barium palladium arsenide (BaPdAs2) (Cmcm, #63) by HSE06 with spin–orbit coupling => c-axis electrical conductivity per relaxation time σ/τ of the undoped material at 300 K 470 ×10¹⁸ per Ω m s, c-axis electrical conductivity per relaxation time σ/τ of the undoped material at 600 K 470 ×10¹⁸ per Ω m s, c-axis electrical conductivity per relaxation time σ/τ of the undoped material at 900 K 470 ×10¹⁸ per Ω m s
Mg2Ag2TeO6 (C2/m, #12), 300 K by r2SCAN meta-GGA => phonon frequency below which 50% of the heat is carried 49 1/cm, phonon frequency below which 90% of the heat is carried 163 1/cm
ordered KTe0.5S1.5 (P21/c, #14), 300 K by r²SCAN+rVV10 => κL ∥ a (within one 100 nm grain) 0.97 W m⁻¹ K⁻¹, intragranular κ_lat along the b axis (grain size 100 nm) 0.51 W m⁻¹ K⁻¹, κL along c in a single 100 nm grain 0.70 W m⁻¹ K⁻¹
half-Heusler MgAuSn (F-43m) by r2SCAN meta-GGA => Tc using a Morel–Anderson pseudopotential μ* of 0.10 0.00 K, Tc using a Morel–Anderson pseudopotential μ* of 0.16 0.00 K